Simulation summary

With DFT (LDA), we obtain for Ba4 S1 Se3 (R-3m, rhombohedral) a mean electron effective mass of 0.39 electron masses.
With LDA+U+SOC, we obtain for EuY2O4I (P4/mmm) a mean electron effective mass of 0.90 electron masses.
Calculations on BiSbOS2 (P4/nmm) with rSCAN yield a mean electron effective mass of 0.11 electron masses.
With DFT (LDA), we obtain for Br2 Cl4 Cs2 Po1 (I4/mmm, tetragonal) a mean electron effective mass of 0.54 electron masses.
With DFT-PBEsol, we obtain for Li1 N1 Sr1 (I4mm, tetragonal) a mean electron effective mass of 0.23 electron masses.
With MS-PBEl, we obtain for YScIn2N4 (R3m) a mean electron effective mass of 0.41 electron masses.
With r2SCAN+D3(BJ)-ATM, we obtain for Ag2 Hg1 S4 Sn1 (I-42m, tetragonal) a mean electron effective mass of 0.07 electron masses.
With DFT (LDA), we obtain for As3 Ga4 In1 P2 (R3m, rhombohedral) a mean electron effective mass of 0.03 electron masses.
Calculations on As6 Si1 Sn5 (Cm, monoclinic) with HSE06+D3(BJ) yield a mean electron effective mass of 0.12 electron masses.
With DFT-r2SCAN, we obtain for Hg2 Se1 Te3 Zn2 (Pmm2, orthorhombic) a mean electron effective mass of 0.04 electron masses.
Calculations on Ca1 Sn1 Sr1 (F-43m, cubic) with DFT-HSE06 yield a mean electron effective mass of 0.43 electron masses.
With mBEEF, we obtain for Ba1 H1 Mg1 P1 (P3m1, trigonal) a mean electron effective mass of 0.52 electron masses.
Calculations on LaAgW2O8 (silver lanthanum double tungstate) (I-4, tetragonal) with DFT-r2SCAN yield a mean electron effective mass of 1.42 electron masses.
Calculations on B1 O4 V1 (I41/amd, tetragonal) with DFT (LDA) yield a mean electron effective mass of 3.43 electron masses.
With rev-vdW-DF2, we obtain for S4 Si1 Te1 (P2/m, monoclinic) a mean electron effective mass of 0.25 electron masses.
With SCAN, we obtain for Ag2 Ba2 Cl2 Se1 Te1 (P4mm, tetragonal) a mean electron effective mass of 0.28 electron masses.